Compound; Symmetry; Case; Functional; Remark; Result
hydroxylated (101) face of α-cristobalite SiO2 with 4.9 OH nm⁻² present as single silanols; -; "band of the Zn-O stretch of O bonded to Hf and Zn (mixed with the bend of OH bonded to Hf and Si; the lower in wavenumber of 2 such; one mode per cell) at the reacting site after the step Hf-O-H* + ZnEt2 → Hf-O-ZnEt* + C2H6 (earlier: HfCl4 binds at O-H and loses Cl as HCl, then H2O replaces the grafted group's Cl with OH, releasing HCl (three times)), supercell cross-section 1.6 nm²"; r²SCAN+rVV10; "such values missed their lab check in r2SCAN+rVV10; the product may have lower forms; less sure, as it couples to atoms that were held"; harmonic wavenumber 493 cm⁻¹
HfO2/SiO2 on Si(001); -; "O atom (bonded to 2 Si at 1.62 Å with an angle of 147°; 3.4 Å from the defect's centre; 2.5 Å into the amorphous SiO2 from the Si/SiO2 interface at the channel's upper face) at a Si dangling bond (backed by two Si and one O) with added NH2 (charge 0; 0.2 Å into the amorphous SiO2 from the Si/SiO2 interface at the channel's upper face) in a stack"; HSE06; one small model of the interface; net charge on O from ground-state IAO population analysis -0.93 e
amorphous ternary oxide containing indium and gallium in a mole ratio of 3 to 1; -; "O atom (of a hydroxyl; neighbours In at 2.19 Å (which has 6 O), In at 2.24 Å (6 O), In at 2.48 Å (6 O); H at 0.979 Å; 0.98 Å from the defect) at interstitial H (charge +1; as a hydroxyl; nearest metals In at 2.5 Å, In at 2.7 Å, In at 2.9 Å, In at 3.0 Å and In at 3.1 Å), broadening width 1 eV, energies corrected to reproduce the experimental peak in ZnO"; LAK with a full core hole on r²SCAN geometries; "such values missed their lab check; a learned potential made the glass"; "oxygen K-edge XAS onset (0.25 Mb cross-section threshold) 533.19 eV; center of gravity of the O K-edge absorption from 528 to 548 eV 539.12 eV; O K-edge XANES peak energy (peak 1 of 3) 536.1 eV; position of the 2nd of 3 oxygen K-edge absorption peaks 538.7 eV; O K-edge XANES peak position (peak 3 of 3) 540.4 eV"
N vacancy with added O near the interface of Si3N4 on the polar faces of GaN; -; 1.2 Å from the Ga-face GaN (0001) interface (interface 1) into the amorphous Si3N4; HSE06; one site in one model; "total spin magnetisation in charge state +1 0.00 μ_B; shortest bond length of the O atom, to Si, charge state +1 1.746 Å; intrinsic atomic orbital (IAO) partial charge of O in charge state +1 -0.81 e"
the reaction (CH3)2NNH2* → CH3N(CH2)NH2* + H* on Mo(110) precovered with 2.7 CH2CHCH2 per nm²; -; 1.12 nm² cell; RPBE//rev-vdW-DF2; -; "Ea from the adsorbed reactant 0.90 eV; TS energy shift, covered minus clean surface, gas-referenced 0.92 eV"
β-Si3N4(0001) with 6.0 NH2 and 6.0 NH per nm², after 6.0 exchanges per nm² of NH2 for Cl; -; one impact of a neutral 25 eV Ar atom, incident along the normal, on a line that passes 0.08 Å from H 0.7 Å above the top and 0.49 Å from N 0.1 Å below the top, slab at 0 K, at the moment of the greatest force on the projectile; PBEsol on r²SCAN geometries; "not checked against measurements; one trajectory, not a mean"; potential energy V (zero for the slab at rest with the projectile far away) 10.94 eV
gaseous HfCl4(PH3); -; name: tetrachloro(phosphine)hafnium; binary-encounter-Bethe (BEB) theory on G0W0 levels//ωB97X-D3(BJ); not checked against measurements; "total electron-impact ionization cross section at 12 eV 0.296 Å²; total electron-impact ionization cross section at 15 eV 3.31 Å²; total electron-impact ionization cross section at 20 eV 9.14 Å²; total electron-impact ionization cross section at 30 eV 16.5 Å²; total electron-impact ionization cross section at 50 eV 21.9 Å²; total electron-impact ionization cross section at 70 eV 22.6 Å²"
Ta (tantalum metal); Im-3m, no. 229; V solute substituting for Ta at the edge dislocation with Burgers vector 1/2⟨111⟩, b = 1/2⟨111⟩, line direction ⟨112⟩, slip plane (110), defect spacing of 8.0 Å along the line; r²SCAN on PBEsol geometries; this method missed its lab check; dislocation binding energy Eb (Eb > 0 means attraction) 0.47 eV
TiN(111)–monoclinic HfO2(001)–TiN(111) sandwich structure; -; "interstitial O (0.9 Å outside the electrode's outer plane; nearest its centre are O at 0.0 Å, Hf at 2.0 Å and Ti at 2.0 Å) in a stack"; PBEsol on r²SCAN geometries; "atoms' shifts narrowly missed their lab check; one small model of the interface"; "defect-induced Hf 4f core-level binding-energy shift without final-state effects, for an individual atom 2.0 Å from the defect centre -0.21 eV; defect-induced ΔEB(Ti 2p) (initial state, one atom 2.0 Å from the defect center, lower of 2 distinct values there) 0.23 eV; defect-induced chemical shift of the titanium 2p binding energy (initial state, one atom, higher-valued of 2 environments at 2.0 Å from the defect centre) 0.44 eV; defect-induced Ti 2p core-level binding-energy shift without final-state effects, for an individual atom 2.1 Å from the defect centre 0.33 eV; defect-induced O 1s core-level binding-energy shift without final-state effects, for an individual atom 2.5 Å from the defect centre -0.19 eV; defect-induced N 1s core-level binding energy shift (initial-state approximation, mean of 2 atoms at 2.7 Å from the defect centre) -0.02 eV"
a free-standing (101) film of 8 cation layers cut from polar orthorhombic (Pca21) HfO2; -; polar axis c, with 1 × (O replaced by NH) on each face per 36 Å² cell; r²SCAN+rVV10; "not checked against measurements; the bare film is only metastable; it may have no barrier to the lower form; sensitive to the arrangement of H; only metastable"; ionisation energy change ΔIE from the bare film (bulk band-edge reference, two-face average) -0.51 eV
ZrSiO4 in the amorphous state; -; one triplet O2 molecule, at rest in the lowest-energy site of one cell, centered 2.42 Å from the nearest atom of the pristine glass, shortest O–O contact 2.60 Å; r²SCAN+rVV10; "a learned potential made the glass; the search can miss sites where the gas takes an electron or reacts"; "harmonic vibrational frequency of the guest's highest mode with the glass atoms frozen 1640 cm⁻¹; 2nd highest harmonic frequency from the guest-only partial Hessian 200 cm⁻¹; 3rd highest harmonic frequency from the guest-only partial Hessian 200 cm⁻¹; harmonic vibrational frequency of the guest's 4th highest mode with the glass atoms frozen 120 cm⁻¹; harmonic vibrational frequency of the guest's 5th highest mode with the glass atoms frozen 100 cm⁻¹; harmonic vibrational frequency of the guest's 6th highest mode with the glass atoms frozen 80 cm⁻¹"
Ni interstitial in a-Al2SiO5; -; total charge +1, sample mean over the set of cells; r²SCAN; a learned potential made the glass; "Bader net charge qB of Ni at the top of the migration barrier 0.71 e; transition-state total magnetic moment for migration 1 μ_B; Ni nearest-neighbor distance at the top of the migration barrier 1.98 Å; host strain energy at the saddle point of the hop 1.27 eV"
wurtzite aluminum nitride; -; Ga–vacancy defect pair (Ga_Al–Va_Al), charge -1, spin 1, about C1 symmetry, nucleus: N with 3 Al at 1.80 to 1.82 Å, 3.45 Å from the atom with the most spin; HSE06; -; p-projected spin magnetization within the atom's PAW sphere 0.065 electrons
TaB2 (tantalum diboride); P6/mmm, no. 191; Au diffusing by the vacancy mechanism, occupying the Ta lattice site, associated with a missing Ta atom; r²SCAN; "not checked against measurements; the ideal crystal is unstable in this method"; Eb(solute–vacancy), with Eb > 0 for attraction 1.18 eV
Rh(CH2CHCH2)3 adsorbed on CH2CHCH2-precovered Rh(111) with 1.9 CH2CHCH2 per nm²; -; cell cross-section 1.57 nm^2; RPBE//rev-vdW-DF2; "the same calculation in rev-vdW-DF2 missed its lab check on clean surfaces; it may split as it lands"; coverage-induced change in adsorption energy from the clean surface (positive if weaker) 0.61 eV
wurtzite GaN with 4.17% Sr and 4.17% Ge on the cation sublattice; -; relaxed lattice parameters and positions (zero stress), one Ga44Sr2Ge2N48 SQS, no configurational averaging; r²SCAN; not checked against measurements; electromechanical coupling factor kt² 1.4 %
Co (cobalt); Fm-3m, no. 225; one sulfur atom captured by a single vacancy, ferromagnetic state, S–Co coordination number 12; r²SCAN on rescaled RPBE geometries; "not checked against measurements; this functional tends to overestimate metals' moments"; interstitial S–vacancy binding energy without zero-point correction (positive = attractive) 3.55 eV
CH3 adsorbed on Ru(0001) precovered with 1.9 (Cp) per nm²; -; 1.59 nm² cell; RPBE//rev-vdW-DF2; "the same calculation in rev-vdW-DF2 missed its lab check on clean surfaces; the clean surface's cell may differ in width"; coverage-induced change in adsorption energy from the clean surface (positive if weaker) 0.22 eV
Pca2₁ HfO2 with Si on 3.12% and Ce on 3.12% of the cation sites; -; unstressed, one Hf30SiCeO64 special quasi-random structure, single-domain, long axis labelled 1, positive 3 along the polarization relative to the fluorite parent phase; GGA-PBEsol; "not checked against measurements; uncertain, as one strain is very soft"; "d33 -2.2 pm/V; d31 -4.2 pm/V; d32 -1.7 pm/V; d15 -4.4 pm/V; d24 8.8 pm/V"
amorphous mixed oxide of indium, gallium and zinc in the atomic proportions 3:2:1; -; "O atom (bonded to 2 In and 1 Ga; to 3 In and 1 Ga without the defect; 3.45 Å from the defect) at interstitial H (charge -1; as H on metal; nearest metals In at 1.8 Å, Zn at 2.1 Å, Ga at 2.7 Å, Zn at 3.1 Å and Ga at 3.5 Å)"; HSE06 on r²SCAN geometries; "such values missed their lab check; a learned potential made the glass; usually not the lowest form at this charge; the sign means little, as η is near 1"; ¹⁷O C_Q 3.36 MHz
IrSi (iridium monosilicide); Pnma, no. 62; MnP prototype, b < a < c setting, pure shear stress on (100) along [010], other strains free to relax; r²SCAN; -; small-strain shear modulus 103 GPa
F-containing As vacancy near the interface of Al2O3 on an As-terminated GaAs(001) surface; -; at a depth of 0.7 Å in GaAs, measured from interface 1 between its upper As-terminated (001) face and Al2O3; HSE06; "one site in one model; the defect moves or rebonds away from this site; includes a wider rearrangement of the stack; its depth differs with its charge; not checked against measurements"; "energy gain on capture of a free F atom (positive if bound) without change of the charge state +1 5.57 eV; energy gain on capture of a free F atom (positive if bound) without change of the charge state 0 6.54 eV; F binding energy Eb (free-atom reference, EF at the GaAs VBM, positive = bound) 6.54 eV"
diamond cubic silicon; -; Au–Ga defect pair (Au_Si–Ga_Si), charge 0, spin 1, about C3v symmetry, nucleus: Si with 4 Si at 2.35 to 2.36 Å, 5.94 Å from the atom with the most spin, mean of 6 alike; DD-PBE0 on HSE06 geometries; the ground state is unsure; Voronoi atomic spin population ρ 0.032 electrons
gaseous Zr(NEtMe)4; -; name: tetrakis(ethylmethylamido)zirconium (TEMAZ); binary-encounter-Bethe (BEB) theory on G0W0 levels//ωB97X-D3(BJ); not checked against measurements; "total electron-impact ionization cross section at 50 eV 50.6 Å²; total electron-impact ionization cross section at 70 eV 53.2 Å²; total electron-impact ionization cross section at 100 eV 51.4 Å²; total electron-impact ionization cross section at 200 eV 40.4 Å²; total electron-impact ionization cross section at 500 eV 23.5 Å²; total electron-impact ionization cross section at 1000 eV 14.2 Å²"